{"formula": "Hf1 Se1", "sg": "P6_3/mmc", "xc": "PET-OMat-S (machine-learned potential)", "incompressibility [GPa]": 132}
{"formula": "Cr2 Fe1 N1", "sg": "P6_3/mmc", "xc": "DFT-LDA", "incompressibility [GPa]": 322}
{"formula": "In2 Ni1 Sn1", "sg": "P3m1", "xc": "PET-OMat-S (machine-learned potential)", "incompressibility [GPa]": 42}
{"formula": "Co1 Mn2 Ni1", "sg": "P-6m2", "xc": "r2SCAN meta-GGA", "remark": "doubtful: the run may have ended in a false, metastable or unconverged electronic or spin state", "incompressibility [GPa]": 290}
{"formula": "Ca2Sc2O5", "sg": "P4/mmm", "xc": "rigid-ion Morse (force field)", "incompressibility [GPa]": 135}
{"formula": "Ag2 Co1 Ga1 Sc4", "sg": "R-3m", "xc": "PET-OMat-S (machine-learned potential)", "incompressibility [GPa]": 86}
{"formula": "C6 Nb3 Si2 W1", "sg": "P3m1", "xc": "MACE-MPA-0 (machine-learned potential)", "incompressibility [GPa]": 170}
{"formula": "HgCdZnSe3", "sg": "Imm2", "xc": "PET-OMAD-S (machine-learned potential)", "incompressibility [GPa]": 54}
{"formula": "TiAg5", "sg": "Cmmm", "xc": "SevenNet-l3i5 (machine-learned potential)", "incompressibility [GPa]": 100}
{"formula": "F3 Gd1", "sg": "P6_3/m", "xc": "PET-OMat-S+D3(BJ) (machine-learned potential)", "incompressibility [GPa]": 62}
{"formula": "As2 Lu3 Se1", "sg": "P-3m1", "xc": "SevenNet-l3i5 (machine-learned potential)", "incompressibility [GPa]": 77}
{"formula": "LaTlInSbSe4", "sg": "P2/m", "xc": "PET-MAD-S 1.6 (machine-learned potential)", "incompressibility [GPa]": 38}
{"formula": "Ge1 Lu1 Si1", "sg": "Cmcm", "case": "fixed YGeSi cell", "xc": "r2SCAN meta-GGA", "incompressibility [GPa]": 62}
{"formula": "Cu3 Pt4", "sg": "I4/mmm", "case": "fixed Au4Cu3 cell", "xc": "PET-MAD-S 1.6 (machine-learned potential)", "remark": "doubtful: it relaxed to a cell whose proportions differ from the given one's by over 8%", "incompressibility [GPa]": 120}
{"formula": "Al1 As2 Ti5 Zr1", "sg": "Amm2", "xc": "PET-MAD-S 1.6 (machine-learned potential)", "incompressibility [GPa]": 130}
{"formula": "In5 La4 S13", "sg": "Pbam", "xc": "r2SCAN meta-GGA", "incompressibility [GPa]": 69}
{"formula": "Br2 Cl1 Cs2 I1 Pd1", "sg": "Pm", "xc": "r2SCAN meta-GGA", "incompressibility [GPa]": 9}
{"formula": "ordered ScP0.5Sb0.5", "sg": "P6_3/mmc", "case": "fixed Sc2PBi cell", "xc": "r2SCAN meta-GGA", "incompressibility [GPa]": 75}
{"formula": "Ag2 F8 Ir1 Sr1", "sg": "P2/m", "xc": "SevenNet-l3i5 (machine-learned potential)", "remark": "doubtful: it relaxed to a cell whose proportions differ from the given one's by over 8%", "incompressibility [GPa]": 25}
{"formula": "Mg1 P2 Sn2", "sg": "R-3m", "xc": "r2SCAN meta-GGA", "incompressibility [GPa]": 54}
{"formula": "Cu7 Ir1", "sg": "P4/mmm", "xc": "PET-OMat-S (machine-learned potential)", "incompressibility [GPa]": 161}
{"formula": "N6 O1 Sb4", "sg": "Pnnm", "xc": "MACE-MPA-0 (machine-learned potential)", "incompressibility [GPa]": 60}
{"formula": "Bi2 Hf6 Zn1", "sg": "P-62m", "xc": "HSE06 hybrid DFT", "incompressibility [GPa]": 115}
{"formula": "N3 O1 Zr4", "sg": "Cmmm", "xc": "SevenNet-l3i5 (machine-learned potential)", "incompressibility [GPa]": 232}
{"formula": "Pt2 Y1 Zr1", "sg": "P4/mmm", "xc": "PET-OMAD-S (machine-learned potential)", "incompressibility [GPa]": 127}
{"formula": "Cu1 Zn1", "sg": "Pmmn", "xc": "SevenNet-l3i5 (machine-learned potential)", "incompressibility [GPa]": 112, "experimental value": "Cu1 Zn1 (phase not stated): bulk modulus 116.2 GPa (293 K, cubic, from single-crystal elastic constants)"}
{"formula": "Cu2 Mo1 Ti3", "sg": "P-3m1", "xc": "EAM (force field)", "incompressibility [GPa]": 113}
{"formula": "Al4 Cu1 Ni2 Pt1", "sg": "Amm2", "xc": "MACE-MPA-0 (machine-learned potential)", "remark": "doubtful: it relaxed to a cell whose proportions differ from the given one's by over 8%", "incompressibility [GPa]": 162}
{"formula": "Cu1 In1 Ir1 Zr1", "sg": "F-43m", "xc": "optPBE-vdW", "incompressibility [GPa]": 148}
{"formula": "rock salt HfN", "xc": "DFT (PBEsol)", "incompressibility [GPa]": 294, "experimental value": "bulk modulus 306 GPa (rock salt)"}
{"formula": "Ba4 O10 Sn3", "sg": "I4/mmm", "xc": "SevenNet-0 (machine-learned potential)", "incompressibility [GPa]": 113}
{"formula": "Au1 Pd2 V1", "sg": "R-3m", "xc": "PET-MAD-S 1.6 (machine-learned potential)", "incompressibility [GPa]": 152}